Computed values

1. AlN, aluminum interstitial, net spin 1 μB at charge 0 and 0 μB at charge -1, in a metastable form at charge -1: HSE06 hybrid DFT (remark: such energies were too low in their lab check) vertical optical transition energy for electron ionization at q = -1 1.19 eV, vertical emission energy for recombination of a valence band hole with the defect in charge state -1 4.41 eV
2. β-Ga2O3 [C2/m], S on O's site, on the O site with 3 Ga neighbours at a mean 1.91 Å, net spin 1 μB at charge +3 and 0 μB at charge +2: r2SCAN meta-GGA (remark: one charge is never the lowest (negative U); one charge would lose its carrier to a band; the host also self-traps holes; such energies were too low in their lab check) optical ionization energy (vertical) for hole detrapping from charge +3 0.87 eV
3. α-Al2O3 [#167], complex of a zinc-on-aluminum substitution and a hydrogen interstitial defect, net spin 0 μB at charge 0 and 1 μB at charge -1, in a metastable form at charge 0: r2SCAN meta-GGA (remark: one charge is never the lowest (negative U); such energies were too low in their lab check) vertical optical transition energy for electron ionization at q = -1 5.48 eV, vertical emission energy for recombination of a valence band hole with the defect in charge state -1 1.68 eV
4. OZn, platinum-on-zinc substitution, net spin 0 μB at charge 0 and 1 μB at charge -1, in a metastable form at charge 0: r2SCAN meta-GGA (remark: one charge would lose its carrier to a band; such energies were too low in their lab check) vertical optical transition energy for electron ionization at q = -1 0.62 eV, vertical emission energy for recombination of a valence band hole with the defect in charge state -1 0.64 eV
5. α-quartz O2Si, complex of a vacant silicon site and a hydrogen interstitial defect, net spin 1 μB at charge -2 and 0 μB at charge -3, in a metastable form at charge -3: r2SCAN meta-GGA (remark: one charge is never the lowest (negative U); an unsure charge correction; such energies were too low in their lab check) vertical optical transition energy for electron ionization at q = -3 3.05 eV, vertical emission energy for recombination of a valence band hole with the defect in charge state -3 3.55 eV
6. monoclinic O2Zr, platinum-on-zirconium substitution, net spin 0 μB at charge -2 and 1 μB at charge -3: DD-r2SCAN (remark: one charge is never the lowest (negative U); such values missed their lab check) vertical optical transition energy for electron ionization at q = -3 2.29 eV
7. 3C-SiC [F-43m], Co on Si's site, net spin 4 μB at charge -1 and 3 μB at charge -2: HSE06 hybrid DFT (remark: the spin is unsure; such energies were too low in their lab check) vertical optical transition energy for electron ionization at q = -2 0.54 eV, vertical emission energy for recombination of a valence band hole with the defect in charge state -2 1.69 eV, optical ionization energy (vertical) for hole detrapping from charge -1 2.19 eV
8. rutile O2Sn [#136], iridium-on-tin substitution, net spin 2 μB at charge +1 and 1 μB at charge 0: r2SCAN meta-GGA (remark: such energies were too low in their lab check) vertical optical transition energy for electron ionization at q = 0 1.26 eV, vertical emission energy for recombination of a valence band hole with the defect in charge state 0 0.52 eV, optical ionization energy (vertical) for hole detrapping from charge +1 1.74 eV
9. rhombohedral LaAlO3 [R-3c], Co on Al's site, net spin 3 μB at charge -1 and 2 μB at charge -2: r2SCAN meta-GGA (remark: such energies were too low in their lab check) vertical optical transition energy for electron ionization at q = -2 1.24 eV, vertical emission energy for recombination of a valence band hole with the defect in charge state -2 3.14 eV
10. monoclinic HfO2 [P21/c], vacancy of Hf next to a vacancy of O, on the O site with 3 Hf neighbours at a mean 2.08 Å, net spin 1 μB at charge +1 and 0 μB at charge 0: HSE06 hybrid DFT (remark: the host also self-traps holes; such energies were too low in their lab check) optical ionization energy (vertical) for hole detrapping from charge +1 3.08 eV
11. ordered Hf0.5Zr0.5O2 [#7], complex of a tungsten-on-hafnium substitution and a hydrogen interstitial defect, net spin 2 μB at charge +1 and 1 μB at charge 0, in a metastable form at charge 0: r2SCAN meta-GGA (remark: such energies were too low in their lab check) vertical optical transition energy for electron ionization at q = 0 1.43 eV
12. hafnon (HfO4Si), titanium-on-hafnium substitution, net spin 1 μB at charge -1 and 2 μB at charge -2: HSE06 hybrid DFT (remark: such energies were too low in their lab check) vertical optical transition energy for electron ionization at q = -2 2.04 eV, vertical emission energy for recombination of a valence band hole with the defect in charge state -2 5.20 eV
13. zinc blende SZn [#216], nitrogen-on-sulfur substitution, net spin 0 μB at charge +1 and 1 μB at charge 0: r2SCAN meta-GGA (remark: it has rearranged away from the named sites; one charge would lose its carrier to a band; such energies were too low in their lab check) optical ionization energy (vertical) for hole detrapping from charge +1 2.70 eV
14. cubic O3Y2 [#206], oxygen interstitial, net spin 0 μB at charge +2 and 1 μB at charge +1: HSE06 hybrid DFT (remark: the host also self-traps holes; such energies were too low in their lab check) optical ionization energy (vertical) for hole detrapping from charge +2 4.90 eV
15. hexagonal La2O3, silicon-on-lanthanum substitution, net spin 0 μB at charge +1 and 1 μB at charge 0: DD-r2SCAN (remark: one charge is never the lowest (negative U); depends on the cell's size; such values missed their lab check) vertical optical transition energy for electron ionization at q = 0 1.92 eV
16. beta-N4Si3, complex of a phosphorus-on-silicon substitution and a phosphorus-on-silicon substitution, net spin 0 μB at charge 0 and 1 μB at charge -1: r2SCAN meta-GGA (remark: it has rearranged away from the named sites; one charge is never the lowest (negative U); such energies were too low in their lab check) vertical optical transition energy for electron ionization at q = -1 2.85 eV, vertical emission energy for recombination of a valence band hole with the defect in charge state -1 2.14 eV